Compound  Symmetry  Theory  Result
B1 Ga7 N8  Cm, No. 8  Boltzmann equation in r2SCAN  ratio of the best direction's lattice thermal conductivity to the worst's at 300 K by the Boltzmann equation in r2SCAN 1.16; lattice thermal conductivity in its worst direction at 300 K by the Boltzmann equation in r2SCAN 45.69 W/(m K); mean width of the phonons, as a share of their frequency, in r2SCAN at 300 K 0.5 %; mean lattice thermal conductivity in r2SCAN at 300 K 49.02 W/(m K)
C1 La2 Ru2 Si2  C2/m, No. 12  DFT-PBEsol  volume 18 Å³ per atom
As3 Ca2 Pt7 Sc1  I-4m2, No. 119  DFT-r2SCAN  bulk modulus 143 GPa
Ag2HgSiSeS3  Cm  the Bethe-Salpeter equation for an X-ray absorption spectrum (on r2SCAN's bands)  cross-section at the first peak of the S K edge by the Bethe-Salpeter equation 0.21 Mb